## Ag deposited on −2%-strained Ag(100) at 260 K and 0.5 ML/s
DFT-PBE results
activation energy for terrace diffusion: 0.412 eV
step-descent barrier: 0.512 eV

## Au on Pd(100) at −2% strain, at 400 K and 0.2 ML/s
VASP (PBE) results
activation energy for terrace diffusion: 0.552 eV
step-descent barrier: 0.488 eV
log10(island count per cm2): 12.01
seed-layer fraction not covered at 1 monolayers: 1.11 %
fraction of atoms incorporated into the seed layer by exchange: 0.1 %

## Pd deposited on +2%-strained Pd(100) at 390 K and 0.3 ML/s
DFT-PBE results
activation energy for terrace diffusion: 0.750 eV
step-descent barrier: 0.844 eV

## Pd/Rh(100) system at a growth temperature of 390 K and a deposition flux of 0.3 monolayers/s
DFT-PBE results
activation energy for terrace diffusion: 0.725 eV
step-descent barrier: 0.814 eV

## Al deposited on −2%-strained Al(100) at 300 K and 10 ML/s
VASP (PBE) results
activation energy for terrace diffusion: 0.418 eV
step-descent barrier: 0.279 eV
log10(island count per cm2): 12.93
seed-layer fraction not covered at 1 monolayers: 3.39 %
fraction of atoms incorporated into the seed layer by exchange: 0.0 %